{"formula": "Fe₅Ga₃", "sg": "Cmmm", "xc": "r2SCAN+DMFT at 600 K with a fixed double counting, paramagnetic, with an assumed rate for phonons", "DMFT resistivity in the paramagnetic state at 600 K [micro-ohm cm]": 139, "Seebeck coefficient S of the paramagnetic phase at T = 600 K from DMFT [uV/K]": 1}
{"formula": "Mn3AlC", "sg": "Pm-3m", "case": "j: 0.55, double counting: fixed, bands: r2scan, kelvin: 600", "xc": "r2SCAN+DMFT at 600 K with J = 0.55 eV and a fixed double counting, paramagnetic, with an assumed rate for phonons", "DMFT resistivity in the paramagnetic state at 600 K [micro-ohm cm]": 124}
{"formula": "Mn₃Co₄Ga", "sg": "I4/mmm", "case": "j: 0.5, double counting: fixed, bands: r2scan, kelvin: 600", "xc": "r2SCAN+DMFT at 600 K with J = 0.5 eV and a fixed double counting, paramagnetic, with an assumed rate for phonons", "DMFT resistivity in the paramagnetic state at 600 K [micro-ohm cm]": 89, "Seebeck coefficient S of the paramagnetic phase at T = 600 K from DMFT [uV/K]": -12}
{"formula": "MnCoGe", "sg": "P6₃mc", "case": "j: 1.2, double counting: fixed, bands: r2scan, kelvin: 600", "xc": "r2SCAN+DMFT at 600 K with J = 1.2 eV and a fixed double counting, paramagnetic, with an assumed rate for phonons", "DMFT resistivity in the paramagnetic state at 600 K [micro-ohm cm]": 121, "Seebeck coefficient S of the paramagnetic phase at T = 600 K from DMFT [uV/K]": 8}
{"formula": "Fe₅Al₆", "sg": "I4/mmm", "case": "double counting: fixed, bands: r2scan, kelvin: 600", "xc": "r2SCAN+DMFT at 600 K with a fixed double counting, paramagnetic, with an assumed rate for phonons", "remark": "with mostly assumed scattering", "DMFT resistivity in the paramagnetic state at 600 K [micro-ohm cm]": 60}
{"formula": "TiMnGa2", "sg": "P4/mmm", "xc": "r2SCAN+DMFT at 600 K with a fixed double counting, paramagnetic, with an assumed rate for phonons", "DMFT resistivity in the paramagnetic state at 600 K [micro-ohm cm]": 130}
{"formula": "Zr₂MnFe₃", "sg": "R-3m", "case": "j: 1.4, double counting: fixed, bands: r2scan, kelvin: 600", "xc": "r2SCAN+DMFT at 600 K with J = 1.4 eV and a fixed double counting, paramagnetic, with an assumed rate for phonons", "DMFT resistivity in the paramagnetic state at 600 K [micro-ohm cm]": 137, "Seebeck coefficient S of the paramagnetic phase at T = 600 K from DMFT [uV/K]": -2}
{"formula": "Fe₄RhGe", "sg": "P4/mmm", "case": "j: 1.0, double counting: fixed, bands: r2scan, kelvin: 600", "xc": "r2SCAN+DMFT at 600 K with J = 1 eV and a fixed double counting, paramagnetic, with an assumed rate for phonons", "DMFT resistivity in the paramagnetic state at 600 K [micro-ohm cm]": 136, "Seebeck coefficient S of the paramagnetic phase at T = 600 K from DMFT [uV/K]": 7.1}
{"formula": "Nb2Mn3Ni", "sg": "P63/mmc", "case": "u: 5.7, j: 1.1, double counting: fixed, bands: r2scan, kelvin: 600", "xc": "r2SCAN+DMFT at 600 K with U = 5.7 eV, J = 1.1 eV and a fixed double counting, paramagnetic, with an assumed rate for phonons", "DMFT resistivity in the paramagnetic state at 600 K [micro-ohm cm]": 127, "Seebeck coefficient S of the paramagnetic phase at T = 600 K from DMFT [uV/K]": 2}
{"formula": "Fe₅Ga₂Si", "sg": "R-3m", "case": "double counting: fixed, bands: r2scan, kelvin: 600", "xc": "r2SCAN+DMFT at 600 K with a fixed double counting, paramagnetic, with an assumed rate for phonons", "DMFT resistivity in the paramagnetic state at 600 K [micro-ohm cm]": 217}
{"formula": "B2 FeCo", "sg": "Pm-3m", "case": "j: 0.7, double counting: fixed, bands: r2scan, kelvin: 600", "xc": "r2SCAN+DMFT at 600 K with J = 0.7 eV and a fixed double counting, paramagnetic, with an assumed rate for phonons", "DMFT resistivity in the paramagnetic state at 600 K [micro-ohm cm]": 64.3, "Seebeck coefficient S of the paramagnetic phase at T = 600 K from DMFT [uV/K]": -6}
{"formula": "W₂MoMn₃B₄", "sg": "Amm2", "case": "j: 1.0, double counting: fixed, bands: r2scan, kelvin: 600", "xc": "r2SCAN+DMFT at 600 K with J = 1 eV and a fixed double counting, paramagnetic, with an assumed rate for phonons", "DMFT resistivity in the paramagnetic state at 600 K [micro-ohm cm]": 144, "Seebeck coefficient S of the paramagnetic phase at T = 600 K from DMFT [uV/K]": 7}
{"formula": "ScMn₆Si₆", "sg": "P6/mmm", "case": "j: 1.0, double counting: fixed, bands: r2scan, kelvin: 600", "xc": "r2SCAN+DMFT at 600 K with J = 1 eV and a fixed double counting, paramagnetic, with an assumed rate for phonons", "DMFT resistivity in the paramagnetic state at 600 K [micro-ohm cm]": 152, "Seebeck coefficient S of the paramagnetic phase at T = 600 K from DMFT [uV/K]": -3}
{"formula": "CoOs", "sg": "Pmma", "case": "double counting: fixed, bands: pbesol, kelvin: 600", "xc": "PBEsol+DMFT at 600 K with a fixed double counting, paramagnetic, with an assumed rate for phonons", "remark": "with mostly assumed scattering", "DMFT resistivity in the paramagnetic state at 600 K [micro-ohm cm]": 28, "Seebeck coefficient S of the paramagnetic phase at T = 600 K from DMFT [uV/K]": -2}
{"formula": "Nd₂Mn₃FeSi₄", "sg": "P-4m2", "xc": "r2SCAN+DMFT at 600 K with a fixed double counting, paramagnetic, with an assumed rate for phonons", "DMFT resistivity in the paramagnetic state at 600 K [micro-ohm cm]": 234, "Seebeck coefficient S of the paramagnetic phase at T = 600 K from DMFT [uV/K]": 0.0}
{"formula": "MnFe₂Co₃", "sg": "P4/mmm", "case": "j: 0.6, double counting: fixed, bands: r2scan, kelvin: 600", "xc": "r2SCAN+DMFT at 600 K with J = 0.6 eV and a fixed double counting, paramagnetic, with an assumed rate for phonons", "DMFT resistivity in the paramagnetic state at 600 K [micro-ohm cm]": 61, "Seebeck coefficient S of the paramagnetic phase at T = 600 K from DMFT [uV/K]": -6.4}